PBEsol on HSE06 geometries gives a zirconium–sulfur defect pair (Zr(Si)–S(O)) in alpha-quartz silicon(IV) oxide [P3221] (-1 charge state, S = 1/2, symmetry close to C1) a net unpaired spin on all oxygen atoms combined of 0.30 electrons, a net unpaired spin on all sulfur atoms combined of 0.06 electrons, a net unpaired spin on all silicon atoms combined of 0.09 electrons and a net unpaired spin on all zirconium atoms combined of 0.55 electrons.
one-shot HSE06 on r²SCAN+rVV10 orbitals and geometries predicts that a free-standing HfO2 slab (parent phase: polar orthorhombic Pca21, orientation: (011), cation layers: 4) (polar c axis, F⁻ adsorption on the positive face and F-for-O substitution on the negative face, 1 of each per 37 Å² surface cell) (remark: not checked against measurements; the bare film is only metastable) has an energy change ΔE on adding charges to the faces of the bare film by uptake of HF and loss of H2O (per pair, negative when favoured) of -4.186 eV and an IP − IP_bare (each from the bulk valence band edge and averaged over both faces) of 1.06 eV.